Calculated properties

[PBEsol+DMFT] Ni3PdIn4 in Im-3m: largest long-lived d-shell local moment in the paramagnetic state = 0.055 μ_B, largest instantaneous d-shell magnetic moment = 0.931 μ_B, ratio of the quasiparticle effective mass to the band mass = 1.227
[PBEsol+DMFT] In3NbTe2 in I4/mmm: largest long-lived d-shell local moment in the paramagnetic state = 0.692 μ_B, largest instantaneous d-shell magnetic moment = 1.912 μ_B, ratio of the quasiparticle effective mass to the band mass = 1.258